First-principles data

When monoclinic InTlMgCl4 (Cm, No. 8) is calculated with DFT-PBEsol, the cell volume per atom is 25.9 Å^3/atom.
We ran DFT (LDA) on hexagonal barium monoxide (P6_3/mmc, No. 194) and found that its lowest zone-center optical phonon frequency (negative if imaginary) is 75.61 cm^-1.
We ran DFT-PBEsol on rhombohedral Ga5As4Sb (R3m, No. 160) and found that its cell volume per atom is 23.8 Å^3/atom.
We ran spline MEAM (force field) on cubic silicon (Ia-3, No. 206) (-1% (001) biaxial strain) and found that its E(ε) − E(0) is 3.086 meV atom⁻¹ and its direction-averaged in-plane stress σip (positive for tension) is -2.654 GPa.
We ran r2SCAN+rVV10 on tetragonal Au2NiSi (I4/mmm, No. 139) and found that its formation enthalpy is 0.16 eV per atom.
We ran hybrid DFT (HSE06) on rhombohedral PtCoF6 (R-3, No. 148) (-0.8% (10-10) biaxial strain) and found that its magnetic moment is 0.38 Bohr magnetons per atom.
We ran DFT (LDA) on L11 PtCu (R-3m) (at 6 GPa) and found that its density of states within about 0.2 eV of the Fermi energy is 0.396 states/eV per atom and its Fermi velocity averaged over the Fermi surface is 7.814 10⁵ m/s.
When rhombohedral Au3NiMg2 (R-3m, No. 166) is calculated with EAM (force field), the shear modulus (VRH average) is 35.42 GPa, the Young's modulus E in the Hill approximation is 96.13 GPa, the single-crystal elastic constant C11 is 169.8 GPa, the single-crystal elastic constant C12 is 94.74 GPa, the single-crystal elastic constant C13 is 83.36 GPa and the single-crystal elastic constant C33 is 151.2 GPa.